An interstitial Zn atom in tetraboron carbide (Cm, monoclinic) was studied in G₀W₀@r2SCAN + r2SCAN relaxation energies (remark: a lower state may be missing; the host's gap may be too narrow; not converged with the cell's size; not checked against measurements), where its (2+/0) charge transition level above the VBM equals 2.29 eV and its (0/2-) charge transition level above the VBM equals 3.23 eV.
Within HSE06-D3(BJ)//r2SCAN+rVV10, the reaction O-H* + Mo(NtBu)2(NMe2)2 → O-Mo(NtBu)(NHtBu)(NMe2)2* (Mo(NtBu)2(NMe2)2 = bis(tert-butylimido)bis(dimethylamido)molybdenum) on amorphous MoO3, OH coverage 4.1 nm⁻² (native MoOx model) (cell footprint 1.46 nm²) (remark: r2SCAN+rVV10 missed its lab check on barriers; a lower path may exist; one patch of a glass that a learned potential made) is found to have an apparent barrier (transition state vs. separated reactants) of -1.23 eV.
Within r2SCAN+rVV10, a Cl atom (in Cl4Mo; bonded to Mo, and to 2 Co of the surface) of reacted MoCl5 (split into Cl4Mo (on Co) and Cl (on Co)) on bare Co(0001) surface (coverage 1.19 × 10¹⁴ cm⁻²) (remark: other products may be lower) is found to have a Cl-Mo bond distance of 2.41 Å, a min. Cl-Co bond length (to surface) of 2.43 Å, a maximum Cl–Co bond distance to the substrate of 2.58 Å and a height h above the top non-H atom of the adsorbate-free slab of 2.3 Å.
An O atom (of a hydroxyl; neighbours Zn at 2.01 Å (which has 4 O), Zn at 2.10 Å (4 O), Zn at 2.19 Å (4 O); H at 0.988 Å; 0.99 Å from the defect) at interstitial H (charge -1; as a hydroxyl; nearest metals Zn at 2.4 Å, Zn at 2.5 Å, Zn at 2.6 Å, In at 3.1 Å and Ga at 3.3 Å) in low-density a-InGaZnO4 (ρ = 5.24 g/cm³) was studied in DFT (r2SCAN) (remark: not checked against measurements; a learned potential made the glass; metals trap two of the electrons, and in HSE06 such forms are almost never as stable as charge +1; includes a lasting rearrangement of the glass; without the cell's charged background, about 0.2 eV higher per unit of positive charge; with the core hole its sign may differ), where its ΔEB(O 1s, initial state) with respect to the pristine-film O average equals 0.42 eV and its initial-state contribution to the O 1s binding energy shift, referenced to the same atom with no defect present equals 0.40 eV.